Simulation summary

At the r2SCAN level, YZr (Pmmn, #59) shows a ρλ along the worst axis of 42.8 ×10⁻¹⁶ Ω m² and a current spin polarization of -10 %.

At the r2SCAN level, Ba2Sr3Al9 (R-3m, #166) shows a ρλ along the worst axis of 67.8 ×10⁻¹⁶ Ω m².

According to r²SCAN+rVV10, BaPd2Bi2 (I4/mmm, #139) has a ρλ along the worst axis of 18.6 ×10⁻¹⁶ Ω m².

At the r2SCAN level, Y2Zn2Al (Immm, #71) shows a ρλ along the worst axis of 26.4 ×10⁻¹⁶ Ω m².